Calculated properties

MS1 run on Mg2PdZn5 [I4/mmm], Cu substituting for Mg, 1 in 8 (remark: doubtful: it includes the strain energy of another functional's geometry) finished: substitution energy E_sub = 0.19 eV
LDA run on C11b Cr2Al [I4/mmm], Hf_{Cr}, 1 in 18 (remark: doubtful: it includes the strain energy of another functional's geometry) finished: substitution energy E_sub = 1.37 eV
r²SCAN run on Na3GaF6 [R-3], Ge_{Ga}, 1 in 4 finished: substitution energy E_sub = 3.32 eV
r2SCAN+SOC run on YSc4Ir5 [P4/mmm], Ta_{Sc} (8-fold site), 1 in 16 (remark: doubtful: it includes the strain energy of another functional's geometry) finished: substitution energy E_sub = 1.03 eV
MACE-MPA-0 (machine-learned potential) run on MoPt2-type WPt2, Be_{Pt}, 1 in 18 finished: substitution energy E_sub = 0.85 eV
vdW-DF3-opt2 run on zinc-blende InSb [F-43m], Na_{In}, 1 in 16 (remark: doubtful) finished: substitution energy E_sub = 0.87 eV
GGA-PBEsol run on Cd7HgS7Se [Cm], Al_{Cd} (site 4 of 5), 1 in 14 finished: substitution energy E_sub = -0.20 eV
SevenNet-0 (machine-learned potential) run on HgZn2O3 [Fdd2], In_{Zn} (site 1 of 3), 1 in 8 finished: substitution energy E_sub = -0.26 eV
LDA run on wurtzite-stannite Cu2ZnGeS4, Ag_{Cu}, 1 in 8 (remark: doubtful: it includes the strain energy of another functional's geometry) finished: substitution energy E_sub = 0.68 eV
HSE run on Y5Ni2Te [Fmmm], Se_{Te}, 1 in 4 finished: substitution energy E_sub = -0.25 eV
LDA run on La4AgZn3 [P4/mmm], Y_{La} (next to 4 Ag, 6 La and 4 Zn), 1 in 16 (remark: doubtful: it includes the strain energy of another functional's geometry) finished: substitution energy E_sub = -0.19 eV
optB88-vdW run on HgZnS2 [Pna2_1], As_{S} (site 1 of 2), 1 in 16 (remark: doubtful: it includes the strain energy of another functional's geometry) finished: substitution energy E_sub = 2.36 eV
LDA run on WAlO4 [C2/m], Bi_{W}, 1 in 8 (remark: doubtful: it includes the strain energy of another functional's geometry) finished: substitution energy E_sub = 6.31 eV
PBEsol+D3(BJ) run on γ-TeO2 [P2_12_12_1], P_{O} (next to 1 Te), 1 in 16 (remark: doubtful: it includes the strain energy of another functional's geometry) finished: substitution energy E_sub = 4.50 eV
MS0 run on La2Pd4AgSi3 [P-4m2], Cu_{Pd} (site 2 of 3), 1 in 16 (remark: doubtful: it includes the strain energy of another functional's geometry) finished: substitution energy E_sub = 1.08 eV
r²SCAN run on Mg5PdZn2 [Fmmm], Ag_{Pd}, 1 in 4 finished: substitution energy E_sub = 1.00 eV